r2SCAN+rVV10 run on Ni2Cr2Se5 [#12] (remark: the magnetic order is undecided) finished: maximum local moment m_max = 2.91 μ_B, volume magnetization μ_0M = 0.22 T
r2SCAN+rVV10 run on CrThS3 [Pnma] finished: maximum local moment m_max = 3.24 μ_B, volume magnetization μ_0M = 0.00 T, energy gain of the FM state over the most stable alternative spin configuration = -13 meV per magnetic atom
r2SCAN meta-GGA run on Sc10Mg2Co7B16 [#191] (remark: the magnetic order is undecided) finished: maximum local moment m_max = 1.62 μ_B, volume magnetization μ_0M = 0.27 T, absolute value of the spin polarization at E_F = 3 %, energy gain of the FM state over the most stable alternative spin configuration = 2 meV per magnetic atom
r2SCAN meta-GGA run on Fe4Os3Ir9 [Pm-3n] finished: maximum local moment m_max = 3.05 μ_B, volume magnetization μ_0M = 0.00 T, absolute value of the spin polarization at E_F = 0.00 %, energy gain of the FM state over the most stable alternative spin configuration = -86 meV per magnetic atom
r2SCAN meta-GGA run on V3Fe4Ga [#229] finished: maximum local moment m_max = 2.52 μ_B, volume magnetization μ_0M = 0.62 T, absolute value of the spin polarization at E_F = 12 %
r2SCAN+rVV10 run on Bi2FeTe5 [C2/m] finished: maximum local moment m_max = 3.26 μ_B, volume magnetization μ_0M = 0.00 T, energy gain of the FM state over the most stable alternative spin configuration = -148 meV per magnetic atom
r2SCAN+U run on Cs13Fe17O32 [#82] finished: maximum local moment m_max = 3.88 μ_B, volume magnetization μ_0M = 0.05 T, energy gain of the FM state over the most stable alternative spin configuration = -325 meV per magnetic atom
r2SCAN+rVV10 run on VSbP [#139] finished: maximum local moment m_max = 0.79 μ_B, volume magnetization μ_0M = 0.00 T, absolute value of the spin polarization at E_F = 0.00 %, energy gain of the FM state over the most stable alternative spin configuration = -15 meV per magnetic atom